{"compound": "N on O's site in amorphous In-Ga-Zn oxide (In:Ga:Zn = 10:1:1)", "system": "at an O site originally bonded to Ga at 1.84 Å, Ga at 1.86 Å, Zn at 1.94 Å", "method": "r²SCAN", "remark": "a learned potential made the glass; not checked against measurements, and a related check on crystals missed; a single hole may be bound too weakly; one site in one model; includes a lasting rearrangement of the glass", "transition level ε(+1/0) measured down from the CBM [eV]": 0.05, "transition level ε(0/-1) measured down from the CBM [eV]": -0.34, "transition level ε(+1/0) measured from the VBM [eV]": 1.06, "transition level ε(0/-1) measured from the VBM [eV]": 1.45}
{"compound": "substitutional F at the O site in low-density amorphous InGaZnO4 (ρ = 5.53 g/cm³)", "system": "oxygen site, nearest neighbors in the defect-free cell: Ga 1.83 Å, Zn 1.98 Å, In 2.16 Å, Zn 2.49 Å", "method": "DD-PBE0", "remark": "a learned potential made the glass; not checked against measurements; one site in one model", "transition level ε(+1/-1) measured down from the CBM [eV]": -0.24}
{"compound": "O-site Cl dopant in amorphous InGaZnO (In/Ga/Zn = 2/1/1)", "system": "on a fourfold-coordinated O site with In neighbors at 2.10, 2.17, 2.19 and 2.38 Å in the defect-free host", "method": "r²SCAN", "remark": "a learned potential made the glass; not checked against measurements; one site in one model; in a larger cell the conduction band may take its electrons", "transition level ε(+1/-1) measured down from the CBM [eV]": -0.39}
{"compound": "interstitial O in amorphous In-Ga-Zn oxide (In:Ga:Zn = 2:3:1)", "system": "at a site where it rests at charge 0 as a peroxide ion, with O bonded to Ga at 1.94 Å, In at 2.12 Å, and O bonded to Ga at 2.00 Å, In at 2.61 Å", "method": "HISS", "remark": "a learned potential made the glass; not checked against measurements, and a related check on crystals missed; a single hole may be bound too weakly; one site in one model; includes a lasting rearrangement of the glass", "transition level ε(0/-1) measured down from the CBM [eV]": 1.52, "transition level ε(-1/-2) measured down from the CBM [eV]": 2.38, "transition level ε(0/-1) measured from the VBM [eV]": 2.04, "transition level ε(-1/-2) measured from the VBM [eV]": 1.19}
{"compound": "H at an interstitial site in amorphous Ga-Zn oxide (Ga:Zn = 2:1 at. ratio)", "system": "mean value over samples", "method": "HSE06", "remark": "a learned potential made the glass; not checked against measurements; the RPA puts such levels lower in energy", "+1/-1 charge-state transition level measured downward from the CBM (each charge at its preferred site, non-hydride configurations excluded at -1) [eV]": -0.19, "energy of the conduction band minimum relative to the (+1/-1) transition level, between each charge state's most favourable site [eV]": -0.08}
{"compound": "substitutional F on the O site in amorphous In-Zn-O (In:Zn = 1:3)", "system": "averaged over sites", "method": "HSE06 (relaxed in HSE06)", "remark": "a learned potential made the glass; not checked against measurements; some sites trap no further electrons; some of its traps are shallow in r2SCAN, and may ionise in a larger cell", "transition level ε(+1/-1) measured down from the CBM [eV]": -1.17}
{"compound": "interstitial oxygen in amorphous indium gallium zinc oxide (In:Ga:Zn = 3:1:1)", "system": "site where the defect of charge 0 relaxes into a peroxide species, one O with Zn and Ga neighbors at 1.97 and 2.04 Å, its partner with In neighbors at 2.09 and 2.19 Å", "method": "HSE06 (relaxed in HSE06)", "remark": "a learned potential made the glass; not checked against measurements, and a related check on crystals missed; one site in one model", "transition level ε(0/-1) measured down from the CBM [eV]": -0.33, "transition level ε(-1/-2) measured down from the CBM [eV]": 1.13, "transition level ε(0/-2) measured from the VBM [eV]": 1.83, "transition level ε(0/-1) measured from the VBM [eV]": 2.57, "transition level ε(-1/-2) measured from the VBM [eV]": 1.10}
{"compound": "interstitial O in amorphous In-Ga-Zn oxide (In:Ga:Zn = 1:2:1)", "system": "at a site where it rests at charge 0 as a peroxide ion, with O bonded to In at 2.11 Å, Zn at 2.11 Å, and O bonded to Ga at 1.85 Å, In at 2.32 Å", "method": "r²SCAN", "remark": "a learned potential made the glass; not checked against measurements, and a related check on crystals missed; a single hole may be bound too weakly; one site in one model", "transition level ε(0/-1) measured down from the CBM [eV]": 0.92, "transition level ε(-1/-2) measured down from the CBM [eV]": 1.28, "transition level ε(0/-1) measured from the VBM [eV]": 0.79, "transition level ε(-1/-2) measured from the VBM [eV]": 0.44}
{"compound": "substitutional N on the O site in amorphous In-Zn-O (In:Zn = 2:1)", "system": "on a fourfold-coordinated O site with In (2.09, 2.22, 2.25 Å) and Zn (2.47 Å) neighbors in the pristine host", "method": "r²SCAN", "remark": "a learned potential made the glass; not checked against measurements, and a related check on crystals missed; a single hole may be bound too weakly; one site in one model; includes a lasting rearrangement of the glass", "transition level ε(0/-1) measured down from the CBM [eV]": 0.66, "transition level ε(0/-1) measured from the VBM [eV]": 0.23}
{"compound": "F on O's site in amorphous In-Ga-Zn oxide (In:Ga:Zn = 1:3:2)", "system": "at an O site originally bonded to Ga at 1.84 Å, Zn at 1.98 Å, Ga at 2.01 Å, Zn at 2.16 Å", "method": "r²SCAN", "remark": "a learned potential made the glass; not checked against measurements; one site in one model", "transition level ε(+1/-1) measured down from the CBM [eV]": -0.75}
{"compound": "interstitial oxygen in amorphous indium gallium zinc oxide (In:Ga:Zn = 5:1:3)", "system": "at a site where it rests at charge 0 as a peroxide ion, with O bonded to In at 2.15 Å, In at 2.15 Å, Ga at 2.33 Å, and O bonded to Ga at 1.91 Å, In at 2.51 Å", "method": "HSE06", "remark": "a learned potential made the glass; not checked against measurements, and a related check on crystals missed; the RPA puts such levels lower in energy; one site in one model", "transition level ε(0/-2) measured down from the CBM [eV]": 0.70}
{"compound": "a vacancy of N beside a vacancy of N in free-standing monolayer h-BN", "method": "rev-vdW-DF2", "remark": "the conduction band edge is a weakly bound state; such values missed their lab check", "transition level ε(+2/+1) measured down from the CBM [eV]": 6.11, "transition level ε(+1/0) measured down from the CBM [eV]": 4.31, "transition level ε(0/-1) measured down from the CBM [eV]": 0.75}
{"compound": "an interstitial O2 molecule in amorphous In-Zn oxide (In:Zn = 1:1)", "system": "at a site beside a void where it rests at charge 0 as a triplet O2 molecule, with O bonded to no metal, and O bonded to no metal", "method": "HSE06", "remark": "a learned potential made the glass; not checked against measurements, and a related check on crystals missed; one site in one model", "transition level ε(0/-2) measured down from the CBM [eV]": 0.22, "transition level ε(0/-1) measured down from the CBM [eV]": 0.46, "transition level ε(-1/-2) measured down from the CBM [eV]": -0.02}
{"compound": "interstitial H in amorphous In-Ga-Zn oxide (In:Ga:Zn = 1:1:4)", "system": "156-atom sample no. 3", "method": "r²SCAN", "remark": "a learned potential made the glass; not checked against measurements; the RPA puts such levels lower in energy; the trap may ionise in a larger cell", "energy of the conduction band minimum relative to the (+1/-1) transition level, between each charge state's most favourable site [eV]": -0.93}
{"compound": "O-site F dopant in amorphous InGaZnO (In/Ga/Zn = 5/1/6)", "system": "O site originally coordinated by two Zn at 2.02 and 2.03 Å and two In at 2.17 and 2.19 Å", "method": "HSE06 (relaxed in HSE06)", "remark": "a learned potential made the glass; not checked against measurements; one site in one model", "transition level ε(+1/-1) measured down from the CBM [eV]": -0.62}
{"compound": "interstitial hydrogen in amorphous indium gallium zinc oxide (In:Ga:Zn = 4:1:1)", "system": "mean value over samples", "method": "r²SCAN", "remark": "a learned potential made the glass; not checked against measurements; the RPA puts such levels lower in energy", "+1/-1 charge-state transition level measured downward from the CBM (each charge at its preferred site, non-hydride configurations excluded at -1) [eV]": -1.23}
{"compound": "(O2)_i in a-InZnO (In:Zn = 1:5)", "system": "averaged over void-adjacent sites", "method": "HSE06 (relaxed in HSE06)", "remark": "a learned potential made the glass; not checked against measurements, and a related check on crystals missed; the sites that gave a value needn't be typical", "transition level ε(0/-2) measured down from the CBM [eV]": 0.75, "transition level ε(0/-1) measured down from the CBM [eV]": 1.07}
{"compound": "interstitial O2 in a-InGaZnO with In:Ga:Zn = 1:3:6", "system": "site bordering a void, geometry at charge 0: spin-triplet O2, one O without metal bonds, the other with d(O–Zn) = 2.43 Å", "method": "DD-PBE0", "remark": "a learned potential made the glass; not checked against measurements, and a related check on crystals missed; one site in one model", "transition level ε(0/-2) measured down from the CBM [eV]": 0.96, "transition level ε(0/-1) measured down from the CBM [eV]": 1.05, "transition level ε(-1/-2) measured down from the CBM [eV]": 0.87}
{"compound": "interstitial O in amorphous In-Ga-Zn oxide (In:Ga:Zn = 1:4:1)", "system": "at a site where it rests at charge 0 as a peroxide ion, with O bonded to In at 2.19 Å, In at 2.19 Å, and O bonded to Ga at 1.87 Å, In at 2.27 Å", "method": "HSE06 (relaxed in HSE06)", "remark": "a learned potential made the glass; not checked against measurements, and a related check on crystals missed; the RPA puts such levels lower in energy; one site in one model; includes a lasting rearrangement of the glass", "transition level ε(0/-2) measured down from the CBM [eV]": 1.42}
{"compound": "oxygen vacancy (V_O) in amorphous indium gallium zinc oxide with In:Ga:Zn = 2:1:2", "system": "161-atom supercell, sample 5", "method": "HISS", "remark": "a learned potential made the glass; not checked against measurements; corrected for the glass's own relaxation", "energy of the conduction band minimum relative to the (+2/0) transition level, between each charge state's most favourable site [eV]": -0.05}
{"compound": "V_O-2H complex in a-InGaO with In:Ga = 1:5", "system": "averaged over sites", "method": "HSE06 (relaxed in HSE06)", "remark": "a learned potential made the glass; not checked against measurements; the RPA puts such levels lower in energy", "transition level ε(+2/0) measured down from the CBM [eV]": 0.00, "(+2/0) charge transition level below the conduction band minimum, after any downhill hop in each charge state [eV]": 0.02}
{"compound": "interstitial oxygen in amorphous indium gallium zinc oxide (In:Ga:Zn = 3:2:1)", "system": "at a site where it rests at charge 0 as a peroxide ion, with O bonded to Ga at 1.89 Å, Ga at 2.06 Å, and O bonded to Ga at 2.08 Å, In at 2.15 Å, In at 2.34 Å", "method": "r²SCAN", "remark": "a learned potential made the glass; not checked against measurements, and a related check on crystals missed; the RPA puts such levels lower in energy; one site in one model", "transition level ε(0/-2) measured down from the CBM [eV]": 0.48}
{"compound": "interstitial hydrogen in amorphous indium gallium zinc oxide (In:Ga:Zn = 4:2:3)", "system": "mean value over samples", "method": "HSE06 (relaxed in HSE06)", "remark": "a learned potential made the glass; not checked against measurements; the RPA puts such levels lower in energy", "+1/-1 charge-state transition level measured downward from the CBM (each charge at its preferred site, non-hydride configurations excluded at -1) [eV]": -0.92}
{"compound": "N on O's site in amorphous In-Ga-Zn oxide (In:Ga:Zn = 2:2:1)", "system": "at an O site originally bonded to Zn at 1.91 Å, In at 2.14 Å, In at 2.18 Å, In at 2.25 Å", "method": "HSE06", "remark": "a learned potential made the glass; not checked against measurements, and a related check on crystals missed; the RPA puts such levels lower in energy; one site in one model", "transition level ε(+1/-1) measured down from the CBM [eV]": 0.72}
{"compound": "substitutional Cl on the O site in amorphous In-Ga-O (In:Ga = 1:2)", "system": "3-fold O site, pre-defect bonds to Ga of 1.87/1.88/2.04 Å", "method": "DD-PBE0", "remark": "a learned potential made the glass; not checked against measurements; one site in one model", "transition level ε(+1/-1) measured down from the CBM [eV]": -0.34}
{"compound": "H at an interstitial site in amorphous Ga-Zn oxide (Ga:Zn = 1:2 at. ratio)", "system": "mean value over samples", "method": "HSE06 (relaxed in HSE06)", "remark": "a learned potential made the glass; not checked against measurements; the RPA puts such levels lower in energy", "+1/-1 charge-state transition level measured downward from the CBM (each charge at its preferred site, non-hydride configurations excluded at -1) [eV]": -0.40, "energy of the conduction band minimum relative to the (+1/-1) transition level, between each charge state's most favourable site [eV]": -0.36}
{"compound": "a-Ga2O3 with interstitial O", "system": "at a site where it rests at charge 0 as a peroxide ion, with O bonded to Ga at 1.93 Å, Ga at 1.95 Å, and O bonded to Ga at 1.93 Å", "method": "HSE06", "remark": "a learned potential made the glass; not checked against measurements, and a related check on crystals missed; the RPA puts such levels lower in energy; one site in one model", "transition level ε(0/-2) measured down from the CBM [eV]": 1.24}
{"compound": "an O vacancy in amorphous In-Ga-Zn oxide (In:Ga:Zn = 3:1:2)", "system": "168-atom sample no. 7", "method": "HSE06", "remark": "a learned potential made the glass; not checked against measurements; the RPA puts such levels lower in energy", "energy of the conduction band minimum relative to the (+2/0) transition level, between each charge state's most favourable site [eV]": -0.66}
{"compound": "N on O's site in amorphous In-Ga-Zn oxide (In:Ga:Zn = 1:1:2)", "system": "at an O site originally bonded to Zn at 1.94 Å, Zn at 2.00 Å, In at 2.12 Å, Ga at 2.14 Å", "method": "HSE06 (relaxed in HSE06)", "remark": "a learned potential made the glass; not checked against measurements, and a related check on crystals missed; the RPA puts such levels lower in energy; one site in one model", "transition level ε(+1/-1) measured down from the CBM [eV]": 1.36}